| Compound | Symmetry | System | Method | Result |
|---|---|---|---|---|
| orthorhombic Ba<sub>2</sub>BiCd<sub>6</sub>Sb | Amm2, no. 38 | at the lattice parameters of Ba<sub>2</sub>In<sub>6</sub>BiSb | DFT-r2SCAN | ⟨d<sub>NN</sub>⟩ 3.115 Å; d<sub>avg</sub> (Cd site to first-shell neighbours) 3.193 Å |
| tetragonal CdLi<sub>2</sub>S<sub>4</sub>Sn | I-42m, no. 121 | - | DFT-r2SCAN | E<sub>form</sub> -1.03 eV per atom |
| tetragonal BaPRu | P4/nmm, no. 129 | - | DFT-r2SCAN | E<sub>form</sub> -0.99 eV per atom |
| triclinic CdCu<sub>2</sub>S<sub>2</sub>SeSnTe | P1, no. 1 | - | DFT-r2SCAN | average volume per atom 24.1 Å^3/atom |